formula & system & functional & remark & result \\
\hline
gaseous Rh(cod)Br & cod: 1,5-cyclooctadiene & ωB97X-D3(BJ) & - & dipole moment 5.89 D \\
gaseous Ta(CH3)2Cl2I & - & ωB97X-D3(BJ) & - & dipole moment 1.09 D \\
gaseous ScCl2(NMe2) & name: dichloro(dimethylamido)scandium & ωB97M-V without VV10//ωB97X-D3(BJ) & - & dipole moment 3.22 D \\
gaseous Si(CH3)3(N(C(CH3)(NCH3))(CH3)) & - & ωB97X-D3(BJ) & - & dipole moment 2.27 D \\
gaseous CoH(CH2CHCH2)(CH3O)(CO)2 & - & ωB97X-D3(BJ) & a species has a lower, rearranged form & dipole moment 2.72 D \\
gaseous La(C11H21Si2)3 (C11H21Si2 has SMILES C[Si](C)(C)c1cc[c-]([Si](C)(C)C)c1) & from the crystal with space group P21/c, 4 formula units per primitive cell, hypothetical packing copied from the Y analogue & rev-vdW-DF2 & - & dipole moment 0.05 D; mean La-C bond length 2.849 Å \\
gaseous PMe2(OiPr) & name: isopropoxydimethylphosphine & ωB97M-V without VV10//ωB97X-D3(BJ) & - & dipole moment 0.31 D \\
gaseous In(C2H5)2F & - & ωB97X-D3(BJ) & - & dipole moment 3.63 D \\
gaseous V(NtBu)Br3 & name: tribromo(tert-butylimido)vanadium & ωB97M-V without VV10//ωB97X-D3(BJ) & - & dipole moment 4.25 D \\
gaseous Ru(CH2CHCH2)(cod)I & cod: 1,5-cyclooctadiene & ωB97X-D3(BJ) & - & dipole moment 5.24 D \\
gaseous V(NMe2)4 & from the crystal with space group P-1, 4 formula units per primitive cell & rev-vdW-DF2 & - & dipole moment 0.00 D \\
gaseous TePh2 & name: diphenyltellurium & ωB97M-V without VV10//ωB97X-D3(BJ) & - & dipole moment 1.36 D \\
gaseous Ru(SiCl3)Cl3 & - & ωB97X-D3(BJ) & - & dipole moment 1.21 D \\
gaseous GeH3SiHI2 & - & ωB97X-D3(BJ) & - & dipole moment 1.19 D \\
gaseous WO(NH2)3F & - & ωB97X-D3(BJ) & - & dipole moment 0.17 D \\
gaseous W(Si(OH)3)F5 & - & ωB97X-D3(BJ) & - & dipole moment 1.17 D \\
gaseous Ti(NH2NH)(CH3)Cl2 & - & ωB97X-D3(BJ) & - & dipole moment 5.66 D \\
gaseous Sc(OH)(OiPr)2 & name: hydroxodiisopropoxoscandium & ωB97M-V without VV10//ωB97X-D3(BJ) & - & dipole moment 0.35 D \\
gaseous Ta(N(CH3)2)(CH3)3Cl & - & ωB97X-D3(BJ) & - & dipole moment 3.90 D \\
gaseous Hf(NH2NH)(CH3O)3 & - & ωB97X-D3(BJ) & - & dipole moment 2.36 D \\
gaseous Ru(CH3CH2O)Cp & - & ωB97X-D3(BJ) & - & dipole moment 1.27 D \\
gaseous Nb(NH2)2F3 & - & ωB97X-D3(BJ) & - & dipole moment 2.80 D \\
gaseous Bi(O2CCF3)3 & from the crystal with space group P21/c, 4 formula units per primitive cell & rev-vdW-DF2 & - & dipole moment 3.68 D; mean Bi-O bond length 2.339 Å \\
gaseous Sn(CH3CH2O)(CH3)3 & - & ωB97X-D3(BJ) & - & dipole moment 1.93 D \\